Simulation summary

- atomic N on Cl/Ge(111) with a single Cl bonded to each top Ge atom, surface coverage 0.80 /nm²: r2SCAN+rVV10 (remark: not checked against measurements; a bond of the surface opens) adsorption energy (negative if bound) -2.66 eV, adsorption energy (against half a free N2 molecule) 2.13 eV
- α-cristobalite SiO2(101) with 4.9 single silanols per nm², band of the rock of CH3 bonded to Hf (mixed with the motion of the slab's own bonds; 3 modes per cell) at the reacting site after the step O-H* + Hf(MeCp)2Me(OMe) → O-Hf(MeCp)Me(OMe)* + MeCpH, 1.6 nm² cell: GGA-PBEsol (remark: such values missed their lab check in r2SCAN+rVV10; the product may have lower forms; less sure, as it couples to atoms that were held) harmonic wavenumber (intensity-weighted mean) 530 cm-1
- zinc-blende GaP, silver dopant on a gallium site, spin magnetic moments of 2 and 1 μB in charge states 0 and -1, respectively: r2SCAN + one-dimensional multiphonon theory with HSE06 coupling (remark: the spin is unsure; from an extrapolated curve; other routes probably dominate; such values missed their lab check badly, and real capture can be far faster) direct multiphonon capture cross-section at 300 K (hole capture at charge -1) 2.5e-15 cm²
- ScF3(100) (6-fold coordinated site), reaction Sc(NMe2)2* + F* + HNMe2(g) → Sc(NMe2)3* + HF(g) at a top Sc atom (originally bonded to 6 F), surface unit cell of 1.62 nm²: rev-vdW-DF2//r2SCAN+rVV10 (remark: not checked against measurements; a state may be metastable) reaction energy of the ligand's uptake 2.04 eV
- aqueous [Ge(C9H6NO)(OH)5]²⁻, octahedral, singlet, ligand bound by 1 phenolic O; ligand, in any protonation state: 8-hydroxyquinolinate: B3LYP-D4/C-PCM with 12 explicit outer waters mean bond length from Ge to the ligand's phenolic O 1.991 Å, mean bond length from Ge to hydroxide 1.905 Å, number of hydrogen bonds donated to the outer waters 2, number of hydrogen bonds accepted from the outer waters 10
- gas-phase dissociation MgCl(NHtBu) → MgCl + NHtBu: CCSD(T)//ωB97X-D3(BJ) (remark: not checked against measurements) bond dissociation energy at 0 K 3.39 eV
- amorphous indium gallium oxide with an atomic In:Ga ratio of 2:1, O atom (bonded to 3 In and 1 Ga; to 2 In and 1 Ga without the defect; 2.55 Å from the defect) at interstitial H (charge -1; as H on metal; nearest metals In at 1.7 Å, Ga at 2.6 Å, In at 2.8 Å, In at 3.0 Å and In at 3.4 Å): LAK on r2SCAN geometries (remark: such values missed their lab check; a learned potential made the glass; usually not the lowest form at this charge; includes a lasting rearrangement of the glass) quadrupole coupling C_Q of ¹⁷O 4.37 MHz
- a-In–Ga–Zn–O with cation ratio In:Ga:Zn = 1:3:2, Ga atom (neighbours O at 1.85, 1.85, 1.85 and 1.87 Å; nearest metal Zn at 3.10 Å; 3.13 Å from the defect) at interstitial H (charge +1; as a hydroxyl; nearest metals Ga at 2.4 Å, Zn at 2.6 Å, In at 3.0 Å, Ga at 3.1 Å and Zn at 3.3 Å): LAK on r2SCAN geometries (remark: such values missed their lab check; a learned potential made the glass) quadrupole coupling C_Q of ⁷¹Ga 10.3 MHz, field-gradient asymmetry η 0.45
- dissociation of adsorbed CH3OH into adsorbed CH3O and H on Ir(111) with 1.9 preadsorbed Cp ligands per nm², 1.61 nm² surface supercell: harmonic transition-state theory on RPBE//rev-vdW-DF2 (remark: the layer has a lower arrangement that the search missed; any barrier to entering the layer is left out) log10 of the reaction probability per collision from the gas (300 °C, if the layer doesn't block it) -11.0
- amorphous indium gallium oxide with an atomic In:Ga ratio of 3:1, O atom (bonded to 3 In; 2.93 Å from the defect) at an O vacancy (charge +2; the missing O was bonded to 3 In; nearest metals In at 2.4 Å, In at 2.6 Å, In at 2.8 Å, In at 2.8 Å and Ga at 2.9 Å): r²SCAN (remark: not checked against measurements; a learned potential made the glass; without the cell's charged background, about 0.2 eV higher per unit of positive charge; with the core hole its sign may differ) initial-state O 1s binding-energy shift (relative to its element's mean in the defect-free film) 0.11 eV, initial-state O 1s binding-energy shift (relative to the same atom without the defect) -0.02 eV
- β-Si3N4(0001) with 6.0 F and 6.0 NH per nm², C atom (in C2H5; bonded to 3 H and C) of reacted AlEt3 (split into C4H10AlF (with F from the slab, on F) and C2H5 (on Si)), at a coverage of 0.67/nm²: r2SCAN on r2SCAN+rVV10 geometries (remark: other products may be lower) Bader charge of C (ground state) 0.01 e, Bader charge of C (with the core hole, counting its charge) -1.09 e, adsorbate's gain of Bader electrons with the core hole (which overstates the charge transfer) 0.15
- P_i in amorphous Ta36Si14N50, relaxed from the largest voids, site-averaged: PBEsol on r2SCAN geometries (remark: not checked against measurements; a learned potential made the glass; the glass settled further at some sites; an estimate, as the glass settled further at some sites) solution energy (against bulk P) 0.11 eV
- amorphous indium zinc oxide with an atomic In:Zn ratio of 1:2, O atom (bonded to 3 In and 1 Zn; to 3 In and 2 Zn without the defect; 3.13 Å from the defect) at an O vacancy (charge 0; the missing O was bonded to 2 In and 2 Zn; nearest metals Zn at 2.1 Å, Zn at 2.2 Å, In at 2.3 Å, In at 2.6 Å and Zn at 3.3 Å): r²SCAN (remark: such values missed their lab check; a learned potential made the glass) quadrupole coupling C_Q of ¹⁷O -1.47 MHz, field-gradient asymmetry η 0.49
- interstitial H near the interface of SiO2 on the polar faces of Al0.25Ga0.75N, Al0.25Ga0.75N side of interface 2, 4.8 Å in, N face (000-1) against SiO2, bonds to 1 N when q = +1, to 3 Al when q = -1: HSE (remark: one site in one model; a metastable level; this method missed its lab check) transition level above valence band of Al0.25Ga0.75N (0/-1) 1.70 eV, transition level below conduction band of Al0.25Ga0.75N (0/-1) 2.02 eV, transition level above valence band of amorphous SiO2 (0/-1) 2.64 eV, transition level below conduction band of amorphous SiO2 (0/-1) 4.83 eV
- amorphous In-Ga oxide (In:Ga = 1:2), Ga atom (neighbours O at 1.85, 1.85, 1.85 and 1.87 Å; nearest metal Ga at 2.94 Å; 2.57 Å from the defect) at an O vacancy (charge +2; the missing O was bonded to 3 Ga; nearest metals Ga at 2.2 Å, Ga at 2.6 Å, Ga at 2.6 Å, Ga at 3.1 Å and Ga at 3.2 Å): r²SCAN (remark: such values missed their lab check; a learned potential made the glass; includes a lasting rearrangement of the glass) quadrupole coupling C_Q of ⁷¹Ga 22.3 MHz, field-gradient asymmetry η 0.39
- amorphous In-Zn oxide (In:Zn = 2:1), O atom (bonded to 2 In and 2 Zn at 1.97 to 2.27 Å), defect-free, quenched sample 3: r²SCAN (remark: such values missed their lab check; a learned potential made the glass) quadrupole coupling C_Q of ¹⁷O 3.85 MHz, field-gradient asymmetry η 0.83
- wurtzite AlN [P63mc], Ca on Al's site, charge 0, spin 1/2, about Cs symmetry, nucleus: Al with 4 N at 1.88 to 1.90 Å, 3.28 Å from the atom with the most spin, mean of 2 alike: DD-PBE0 on HSE06 geometries quadrupole coupling eQVzz/h of ²⁷Al 2.54 MHz, net spin on the atom (in its Voronoi cell) -0.001 electrons
- vitreous SrTiO3, reaction Sr-O + NH3 → Sr-NH2 + H-O of one molecule with one Sr-O bond, d(Sr–O) = 2.61 Å, bond selected for a low-lying product, attacked Sr 8-fold coordinated by O, leaving O bonded to 1 Ti and 3 Sr, angles 87°, 104°, 159° to the bond: PBE0-D3(BJ) on r2SCAN+rVV10 geometries (remark: a learned potential made the glass) computed gap of the cell at Γ (before the molecule comes) 5.65 eV, computed gap of the cell at Γ (with the molecule beside it, before it reacts) 5.49 eV
- the reaction Mo(PhEt)2* → Mo(PhEt)* + PhEt* on Mo(321) precovered with 0.6 PhEt per nm², 1.67 nm² cell, PhEt: ethylbenzene: r2SCAN+rVV10//rev-vdW-DF2 (remark: the same calculation in rev-vdW-DF2 missed its lab check on clean surfaces' barriers; any barrier to entering the layer is left out) energy of the transition state relative to the gas-phase reactant -5.66 eV
- β-Ga2O3 [C2/m], Ag on Ga's site, charge -2, on the Ga site with 6 O at 1.94 to 2.07 Å, atom: Ga with 6 O at 1.87 to 2.10 Å, 3.1 Å from the defect: PBEsol ΔSCF on r2SCAN geometries (remark: such values missed their lab check, which had only other elements) core-level Ga 2p binding-energy shift (relative to the same site in the perfect crystal) -0.90 eV, core-level Ga 2p binding-energy shift (relative to the mean over Ga's sites in the perfect crystal) -0.97 eV
- the reaction AlH2(dmap)* → AlH2* + dmap* on Al/Cu-terminated θ-CuAl2(101), dmap: 1-dimethylamino-2-propoxide: optB88-vdW//rev-vdW-DF2 (remark: this method puts whole depositions too far uphill; a bond is so stretched that an adsorbate may be little more than its pieces) reaction energy (each species adsorbed separately) 0.29 eV
- monoclinic ZrO2, vanadium dopant on a zirconium site, charge 0, spin 1/2, about C1 symmetry, nucleus: V with 6 O at 1.76 to 2.35 Å, part of the defect and with the most spin: r2SCAN on HSE06 geometries net spin on the atom (in its Voronoi cell) 1.000 electrons
- rocksalt-structured Al0.75Sc0.25N with 8.33% of its cation sites taken by Ca and 8.33% by Ti, cell and ions relaxed to zero stress, single Al28Sc12Ti4Ca4N48 SQS cell: r2SCAN+rVV10 mean Bader charge of Al 2.52 e, mean Bader charge of Sc 1.89 e, mean Bader charge of Ca 1.38 e, mean Bader charge of Ti 2.08 e, mean Bader charge of N -2.23 e
- pristine tungsten (110) substrate, W atom (in Cl4W; bonded to 4 Cl, and to 4 W of the surface) of reacted WCl6 (split into Cl4W (on W) and 2 × Cl (on W)), at a coverage of 0.88/nm²: PBEsol ΔSCF on r2SCAN+rVV10 geometries (remark: its lab check passed, but had no case like this; other products may be lower; less sure for a transition metal in a compound) core-level W 4f7/2 binding energy (from the Fermi level, calibrated to one measured line) 31.66 eV, core-level W 4f7/2 binding-energy shift (relative to the substrate's own line) 0.26 eV
- α-Al2O3 [R-3c], technetium dopant on an aluminum site, spin magnetic moments of 2 and 1 μB in charge states 0 and -1, respectively: r²SCAN (remark: such values missed their lab check) emission width at 0 K (electron capture at charge 0) 0.71 eV, emission width at 0 K (hole capture at charge -1) 0.71 eV
- near-interface N_O in an a-Al2O3/a-InGaZnO4 stack, layer: amorphous Al2O3, distance from interface 2: 1.4 Å, bonded atoms: 3 Al: HISS (remark: one site in one model; a metastable level in HSE06; not converged with the cell's size; the same calculation in HSE06 missed its lab check) transition level above valence band of amorphous InGaZnO4 (+2/+1) 1.84 eV
- pristine rhodium (111) substrate, surface Rh atom (bonded to 9 Rh, and to Cl and Ga of the adsorbate; 0.1 Å above the adsorbate-free surface's top heavy atom) beside reacted GaCl3 (split into ClGa (on Rh) and 2 × Cl (on Rh)), at a coverage of 1.01/nm²: r2SCAN on r2SCAN+rVV10 geometries (remark: other products may be lower) Bader charge of Rh (ground state) -0.01 e, Bader charge of Rh (with the core hole, counting its charge) -0.11 e
- adsorbate-free GaAs(110), reaction Si2Cl6 → SiCl3* + SiCl3* (dissociative adsorption; SiCl3 = trichlorosilyl), surface cell area 1.35 nm²: r2SCAN+rVV10 length of the new Si-As bond in the product 2.33 Å, length of the new Si-Ga bond in the product 2.43 Å
- wurtzite Al0.86B0.14N(0001) capacitor with W-terminated WN(0001) electrodes under short-circuit boundary conditions, 8 cation planes thick, ordered alloy with zigzag chains of the rarer cation, NiAs-type WN strained to fit the film, single domain: RPBE on r2SCAN+rVV10 geometries (remark: the same calculation in HSE06 missed its lab check; the electrode is strained by up to 5.5%; an interface reacted) electron barrier (interface that the polarization points away from) 1.88 eV, electron barrier (interface that the polarization points toward) 2.19 eV, hole barrier (interface that the polarization points away from) 2.66 eV, hole barrier (interface that the polarization points toward) 2.35 eV
- clean w-ZnO(10-10), reaction ZnEt* → Zn* + Et* (further dissociation; following ZnEt2 → ZnEt* + Et*; the grafted Zn is bonded to one O of the surface), surface cell area 1.34 nm²: transition-state theory on r2SCAN+rVV10 (remark: not checked against measurements; a lower path may exist) log10 of the rate constant of crossing the barrier in s⁻¹ (100 °C) -17.1, log10 of the rate constant of crossing the barrier in s⁻¹ (200 °C) -10.8, log10 of the rate constant of crossing the barrier in s⁻¹ (300 °C) -6.7, log10 of the rate constant of crossing the barrier in s⁻¹ (400 °C) -3.8
- amorphous In-Ga-Zn oxide (In:Ga:Zn = 3:2:1), O atom (bonded to 1 In and 2 Ga; 2.71 Å from the defect) at an O vacancy (charge +2; the missing O was bonded to 1 In, 1 Ga and 1 Zn; nearest metals Ga at 2.1 Å, Zn at 2.1 Å, In at 2.2 Å, Ga at 3.1 Å and Ga at 3.3 Å): r²SCAN (remark: not checked against measurements; a learned potential made the glass; without the cell's charged background, about 0.2 eV higher per unit of positive charge; with the core hole its sign may differ) initial-state O 1s binding-energy shift (relative to its element's mean in the defect-free film) 0.58 eV, initial-state O 1s binding-energy shift (relative to the same atom without the defect) 0.38 eV
- amorphous indium gallium oxide with an atomic In:Ga ratio of 1:1, Ga atom (with a share of the trapped electrons; neighbours O at 1.91, 1.93 and 1.94 Å; nearest metal Ga at 2.45 Å; 1.86 Å from the defect) at an O vacancy (charge 0; the missing O was bonded to 3 Ga; nearest metals Ga at 1.4 Å, Ga at 1.9 Å, Ga at 2.3 Å, In at 3.4 Å and Ga at 3.7 Å): r²SCAN (remark: not checked against measurements; a learned potential made the glass; with the core hole its sign may differ) initial-state Ga 1s binding-energy shift (relative to its element's mean in the defect-free film) -0.06 eV, initial-state Ga 1s binding-energy shift (relative to the same atom without the defect) -0.44 eV